1. Au2Ga2SeS3 [Cm]: DD-PBE0 theoretical direct band gap 2.713 eV